Simulation summary

ScZrRh$_{2}$ [P4/mmm], titanium-for-scandium substitution (TiSc), 1/8 substitution by vdW-DF2 → substitution energy E$_{sub}$ 0.89 eV
CoSb$_{2}$O$_{3}$Br$_{2}$ [P-1], atomically thin sheet, 1L by LDA+U (remark: not the ground state) → largest on-site spin moment 2.571 μ_B
SrScSb [P4/nmm], (100) surface plane, film thickness 9.0 Å by DFT (r2SCAN) → density of states within about 0.2 eV of the Fermi energy 0.918 states/eV per atom
TiNb$_{4}$TaC$_{6}$ [P1] by BEEF-vdW → density of states within about 0.4 eV of the Fermi energy 0.346 states/eV per atom
Mg$_{9}$InGa$_{2}$ [P4/mmm], silicon-for-gallium substitution (SiGa), 1/8 substitution by DFT (r2SCAN) → substitution energy E$_{sub}$ 0.48 eV
Fe$_{5}$Co [P-3m1], (11-20) surface plane, film thickness 4.0 Å by HSE12s → magnetization M 2.87 μB per atom
BaCuPS$_{4}$ [I-4], neutral copper vacancy (VCu), 28-atom cell, μ$_{i}$ = μ$_{i}$(pure element) by DFT-PBEsol → formation energy 0.38 eV
La$_{2}$AsTe [P4/mmm] by MACE-MPA-0 (machine-learned potential) → lowest Γ-point phonon frequency excluding acoustic modes (imaginary reported as negative) 60.70 cm⁻¹